Simulation summary

| formula | symmetry | case | theory | remark | result |
|---|---|---|---|---|---|
| Mo | Im3̄m, No. 229 | isolated [111] wire in vacuum, 2.11 nm in diameter,, 61 atoms per unit cell, T = 300 K, transport along the wire axis | r²SCAN | not checked against measurements; the k-mesh may miscount a channel | ballistic conductance (Fermi level shifted by -0.2 eV) 50.8 G₀; ballistic conductance (Fermi level shifted by -0.1 eV) 48.3 G₀; ballistic conductance (Fermi level shifted by +0.1 eV) 59.8 G₀; ballistic conductance (Fermi level shifted by +0.2 eV) 66.2 G₀ |
| Al | Fm3̄m, No. 225 | isolated [100] wire in vacuum, 2.11 nm in diameter,, 88 atoms per unit cell, T = 300 K, transport along the wire axis | r²SCAN | not checked against measurements; the k-mesh may miscount a channel | ballistic conductance (Fermi level shifted by -0.2 eV) 49.6 G₀; ballistic conductance (Fermi level shifted by -0.1 eV) 48.7 G₀; ballistic conductance (Fermi level shifted by +0.1 eV) 45.3 G₀; ballistic conductance (Fermi level shifted by +0.2 eV) 44.1 G₀ |
| Ir1 Si1 | Pnma, No. 62 | isolated [001] wire in vacuum, 0.42 nm in diameter,, 6-atom Ir₃Si₃ repeat unit, axial transport at 300 K | r²SCAN | not checked against measurements; partly reconstructed from the ideal cut; magnetic here, unlike the bulk, perhaps spuriously | ballistic conductance (Fermi level shifted by -0.2 eV) 0.608 G₀; ballistic conductance (Fermi level shifted by -0.1 eV) 0.0625 G₀; ballistic conductance (Fermi level shifted by +0.1 eV) 0.0770 G₀; ballistic conductance (Fermi level shifted by +0.2 eV) 0.705 G₀ |
| Nb | Im3̄m, No. 229 | isolated [111] wire in vacuum, 0.99 nm in diameter,, 12 atoms per unit cell, T = 300 K, transport along the wire axis | r²SCAN | not checked against measurements; the relaxation wasn't fully converged; magnetic here, unlike the bulk, perhaps spuriously; functionals differ widely on its moments | ballistic conductance 9.73 G₀; ballistic conductance per cross-sectional area 0.987 ×10¹⁵ S/m²; ratio to the bulk's ballistic conductance per area 0.534; ratio to the bulk's conductivity (at the same constant relaxation time) 0.412; share of the ballistic conductance in the majority spin channel 43 % |